Computed values

Hf3S3Se2Te [P3m1], bismuth at the tellurium position, 1/4 substitution | HSE06+D3(BJ) | electronic DOS in a window of about ±0.4 eV centered on the Fermi energy 0.159 states/eV per atom
Al16Ru7Ti6 [Fm-3m], neutral vacancy on the titanium sublattice, 29 atoms per supercell | LAK | electronic DOS in a window of about ±0.4 eV centered on the Fermi energy 0.511 states/eV per atom
SrLaAg2Ge2 [P-3m1], neutral H interstitial, 24-atom cell | BLYP | electronic DOS in a window of about ±0.4 eV centered on the Fermi energy 0.514 states/eV per atom
Al3IrHf2 [P6_3/mmc], neutral aluminum-on-iridium antisite defect, 36 atoms per supercell | HSE06 hybrid DFT | electronic DOS in a window of about ±0.4 eV centered on the Fermi energy 0.546 states/eV per atom